First-principles data

- Hg2RbCs3Cl8 (No. 164): r2SCAN+rVV10 n(Cl 3p) per atom summed over filled states 5.7, centre of gravity of the occupied Cl 3p states with respect to the top of the valence band -0.98 eV
- Cu4Hf3Ge4 (No. 71): DFT (r2SCAN) n(Ge 4p) per atom summed over filled states 3.3, centre of gravity of the occupied Ge 4p states with respect to the Fermi energy -4.25 eV
- GaNi2Ti2 (No. 71): DFT (r2SCAN) n(Ga 4p) per atom summed over filled states 2.8, centre of gravity of the occupied Ga 4p states with respect to the Fermi energy -3.34 eV
- C7H8O2S2 (No. 14): r2SCAN+rVV10 n(C 2p) per atom summed over filled states 2.9, centre of gravity of the occupied C 2p states with respect to the top of the valence band -5.06 eV, n(H 1s) per atom summed over filled states 0.7, centre of gravity of the occupied H 1s states with respect to the top of the valence band -5.58 eV, n(O 2p) per atom summed over filled states 4.8, centre of gravity of the occupied O 2p states with respect to the top of the valence band -4.14 eV
- RhNiF6 (No. 148): r2SCAN+U n(Ni 3d) per atom summed over filled states 8.1, centre of gravity of the occupied Ni 3d states with respect to the top of the valence band -2.49 eV, n(Rh 4d) per atom summed over filled states 6.6, centre of gravity of the occupied Rh 4d states with respect to the top of the valence band -3.14 eV, n(F 2p) per atom summed over filled states 5.6, centre of gravity of the occupied F 2p states with respect to the top of the valence band -3.87 eV
- C15H8BrNS2 (P-1): r2SCAN+rVV10 n(S 3p) per atom summed over filled states 3.8, centre of gravity of the occupied S 3p states with respect to the top of the valence band -4.21 eV, n(Br 4p) per atom summed over filled states 5.0, centre of gravity of the occupied Br 4p states with respect to the top of the valence band -3.12 eV
- RuMn3Sc2 (No. 12): DFT (r2SCAN) n(Sc 3d) per atom summed over filled states 1.9, centre of gravity of the occupied Sc 3d states with respect to the Fermi energy -1.64 eV, n(Mn 3d) per atom summed over filled states 5.6, centre of gravity of the occupied Mn 3d states with respect to the Fermi energy -2.86 eV, n(Ru 4d) per atom summed over filled states 7.6, centre of gravity of the occupied Ru 4d states with respect to the Fermi energy -2.18 eV
- HgH2F3 (No. 11): r2SCAN+rVV10 n(Hg 5d) per atom summed over filled states 9.9, centre of gravity of the occupied Hg 5d states with respect to the Fermi energy -6.62 eV, n(H 1s) per atom summed over filled states 0.3, centre of gravity of the occupied H 1s states with respect to the Fermi energy -8.81 eV, n(F 2p) per atom summed over filled states 5.6, centre of gravity of the occupied F 2p states with respect to the Fermi energy -5.11 eV
- TaGd2NaO6 (No. 14): DFT (r2SCAN) n(O 2p) per atom summed over filled states 4.9, centre of gravity of the occupied O 2p states with respect to the top of the valence band -1.73 eV
- HfLa2N2Te2 (No. 139): DFT (r2SCAN) n(N 2p) per atom summed over filled states 4.1, centre of gravity of the occupied N 2p states with respect to the top of the valence band -2.71 eV, n(Te 5s) per atom summed over filled states 1.7, centre of gravity of the occupied Te 5s states with respect to the top of the valence band -10.65 eV, n(Te 5p) per atom summed over filled states 4.5, centre of gravity of the occupied Te 5p states with respect to the top of the valence band -2.21 eV
- NpScCa2N4 (No. 10): DFT (r2SCAN) n(Sc 3d) per atom summed over filled states 1.3, centre of gravity of the occupied Sc 3d states with respect to the top of the valence band -3.09 eV, n(Np 6d) per atom summed over filled states 1.9, centre of gravity of the occupied Np 6d states with respect to the top of the valence band -3.73 eV, n(Np 5f) per atom summed over filled states 3.8, centre of gravity of the occupied Np 5f states with respect to the top of the valence band -1.67 eV
- Al3Ru4Cr (No. 139): DFT (r2SCAN) n(Cr 3d) per atom summed over filled states 4.9, centre of gravity of the occupied Cr 3d states with respect to the Fermi energy -2.82 eV, n(Ru 4d) per atom summed over filled states 7.5, centre of gravity of the occupied Ru 4d states with respect to the Fermi energy -2.49 eV, n(Al 3p) per atom summed over filled states 2.0, centre of gravity of the occupied Al 3p states with respect to the Fermi energy -3.75 eV
- GaZn2Au4Ca (No. 166): DFT (r2SCAN) n(Ga 4p) per atom summed over filled states 2.7, centre of gravity of the occupied Ga 4p states with respect to the Fermi energy -4.31 eV
- SnVSb (No. 70): DFT (r2SCAN) n(Sb 5s) per atom summed over filled states 1.7, centre of gravity of the occupied Sb 5s states with respect to the Fermi energy -9.68 eV, n(Sb 5p) per atom summed over filled states 3.3, centre of gravity of the occupied Sb 5p states with respect to the Fermi energy -3.71 eV
- InZnPdIr (No. 216): DFT (r2SCAN) n(In 5s) per atom summed over filled states 1.2, centre of gravity of the occupied In 5s states with respect to the Fermi energy -6.99 eV, n(In 5p) per atom summed over filled states 2.4, centre of gravity of the occupied In 5p states with respect to the Fermi energy -4.29 eV
- Ir2PrB2 (No. 70): DFT (r2SCAN) n(Pr 5d) per atom summed over filled states 2.0, centre of gravity of the occupied Pr 5d states with respect to the Fermi energy -3.26 eV, n(Ir 5d) per atom summed over filled states 7.8, centre of gravity of the occupied Ir 5d states with respect to the Fermi energy -4.08 eV, n(B 2p) per atom summed over filled states 2.5, centre of gravity of the occupied B 2p states with respect to the Fermi energy -4.50 eV
- Ga2Co6Zr3 (No. 229): DFT (r2SCAN) n(Ga 4p) per atom summed over filled states 2.7, centre of gravity of the occupied Ga 4p states with respect to the Fermi energy -3.44 eV
- V3BiBa2O11 (No. 14): DFT (r2SCAN) n(V 3d) per atom summed over filled states 3.0, centre of gravity of the occupied V 3d states with respect to the top of the valence band -3.10 eV, n(O 2p) per atom summed over filled states 4.9, centre of gravity of the occupied O 2p states with respect to the top of the valence band -2.12 eV
- C22H38O6 (No. 1): r2SCAN+rVV10 n(C 2p) per atom summed over filled states 2.9, centre of gravity of the occupied C 2p states with respect to the top of the valence band -4.65 eV, n(H 1s) per atom summed over filled states 0.7, centre of gravity of the occupied H 1s states with respect to the top of the valence band -4.90 eV, n(O 2p) per atom summed over filled states 4.5, centre of gravity of the occupied O 2p states with respect to the top of the valence band -3.61 eV
- Ta4TiS10 (No. 160): r2SCAN+rVV10 n(Ti 3d) per atom summed over filled states 2.6, centre of gravity of the occupied Ti 3d states with respect to the Fermi energy -3.13 eV, n(Ta 5d) per atom summed over filled states 3.8, n(S 3p) per atom summed over filled states 4.4, centre of gravity of the occupied S 3p states with respect to the Fermi energy -3.30 eV
- Sb3TeS6 (No. 11): r2SCAN+rVV10 n(Sb 5s) per atom summed over filled states 1.9, centre of gravity of the occupied Sb 5s states with respect to the Fermi energy -9.17 eV, n(Sb 5p) per atom summed over filled states 2.3, n(Te 5s) per atom summed over filled states 1.9, centre of gravity of the occupied Te 5s states with respect to the Fermi energy -12.60 eV, n(Te 5p) per atom summed over filled states 3.3
- InAu3Mn (No. 11): DFT (r2SCAN) n(Mn 3d) per atom summed over filled states 5.5, centre of gravity of the occupied Mn 3d states with respect to the Fermi energy -3.56 eV, n(Au 5d) per atom summed over filled states 9.7, centre of gravity of the occupied Au 5d states with respect to the Fermi energy -4.99 eV, n(In 5s) per atom summed over filled states 1.3, centre of gravity of the occupied In 5s states with respect to the Fermi energy -6.48 eV
- BaIr6In12 (R-3m): DFT (r2SCAN) n(In 5p) per atom summed over filled states 2.0, centre of gravity of the occupied In 5p states with respect to the Fermi energy -3.47 eV
- CdH2SCl2 (Cmc21): r2SCAN+rVV10 n(Cl 3p) per atom summed over filled states 5.7, centre of gravity of the occupied Cl 3p states with respect to the top of the valence band -1.14 eV